rhombohedral TiBaO3 (R3m)
functional: PBEsol
largest longitudinal piezoelectric stress coefficient: 7.48 C/m²
largest longitudinal piezoelectric strain coefficient: 151.3 pC/N
largest longitudinal piezoelectric voltage coefficient: 90.2 mV m/N
largest piezoelectric shear coefficient: 302.3 pC/N
hydrostatic piezoelectric coefficient: 27.1 pC/N
largest coupling of a longitudinal thickness vibration: 43.3 %

Cu3HoS3 (R-3), temperature: 300
functional: Boltzmann equation in r2SCAN+rVV10
mean lattice thermal conductivity at 300 K by the Boltzmann equation in r2SCAN: 1.48 W/(m K)
lattice thermal conductivity in its worst direction at 300 K by the Boltzmann equation in r2SCAN: 1.36 W/(m K)
ratio of the best direction's lattice thermal conductivity to the worst's at 300 K by the Boltzmann equation in r2SCAN: 1.13
mean width of the phonons, as a share of their frequency, in r2SCAN with dispersion forces at 300 K: 3.6 %
share of the lattice thermal conductivity that is tunnelling between modes in r2SCAN with dispersion forces at 300 K: 16 %

Ti3B4C (R-3m)
functional: phonons alone in r2SCAN, at 300 K
mean free path of electrons at 300 K in r2SCAN: 38.5 nm

Bi2BaKO6 (I-42m)
functional: r2SCAN+rVV10
density: 7.45 g/cm³
energy above competing phases: -10 meV/atom
cohesive energy: 4.26 eV/atom
states at Fermi level: 0.07 per eV per atom